Computed values

[MACE-MPA-0 (machine-learned potential)] (10-10)-oriented Hf2S surface (space group P63/mmc), film thickness 5.8 Å: surface energy = 1.76 J m-2
[PBEsol] (11-20)-oriented InAlS3 surface (space group R3c), film thickness 9.4 Å: surface energy = 0.54 J m-2